The Nb(Si) defect in quartz (silica) (space group P3_221) (charge 0, spin 1/2, about C2 symmetry, nucleus: Si with 4 O at 1.60 to 1.62 Å, 3.22 Å from the atom with the most spin, mean of 2 alike) was studied in r2SCAN on HSE06 geometries (remark: the isotropic part lacks core polarization), where its isotropic ²⁹Si hyperfine coupling a equals -14.7 MHz and its axial ²⁹Si hyperfine coupling b (A∥ = a + 2b) equals -1.09 MHz. Within HSE06 on r2SCAN geometries, an O atom (bonded to 1 Ga and 3 Zn; 3.96 Å from the defect) at interstitial H (charge -1; as a hydroxyl; nearest metals Zn at 2.4 Å, Ga at 2.4 Å, Zn at 2.4 Å, Zn at 2.7 Å and Zn at 2.7 Å) in amorphous ternary oxide containing gallium and zinc in a mole ratio of 1 to 2 (remark: such values missed their lab check; a learned potential made the glass; metals trap two of the electrons, and in HSE06 such forms are almost never as stable as charge +1) is found to have a quadrupole coupling C_Q of ¹⁷O of 2.49 MHz. Within r2SCAN+rVV10//rev-vdW-DF2, solid Zn(C8H16NS2)2 (C8H16NS2 has SMILES CCCN(C(=S)[S-])C(C)CC) (type: molecular crystal, space group: P21/c, Z (primitive): 4, model: ordered (actual crystal disordered)) (remark: the same calculation in rev-vdW-DF2 missed its lab check on differences between like compounds) is found to have a static sublimation energy (no vibrations) of 178.2 kJ/mol and a sublimation enthalpy at 298 K of 174.6 kJ/mol. Within B2GP-PLYP-D3(BJ)//ωB97X-D3(BJ), the polar dissociation of an isolated Mo(C6H6)(CO) molecule to Mo(C6H6)⁻ and CO⁺ by electron impact (remark: not checked against measurements) is found to have a thermochemical threshold energy at 0 K of 15.61 eV.